At the r2SCAN+rVV10 level, the reaction HfCp(NMe2)3 → C11H22HfN3* + H* (by C-H scission; HfCp(NMe2)3 = (cyclopentadienyl)tris(dimethylamido)hafnium) at a full inhibitor layer of acetylacetone (enol) (bound by Hacac → C5H7O2* + ½ H2; 2.7 per nm²), less one molecule per cell, on clean W(110) surface (1.48 nm² supercell) shows a Bader charge of the reacting W atom at the transition state of 0.48 e, a Bader charge of the reacting C atom at the transition state of -0.53 e and a Bader charge of the reacting H atom at the transition state of -0.07 e.